Calculated properties

Compound; Space group; System; Functional; Energy of formation [eV]
monoclinic ordered MoSe0.75S1.25; Cm; V_Mo (q = 0) (site 1 of 4), 24-atom cell, from the pure elements; r2SCAN+D3(BJ); 5.74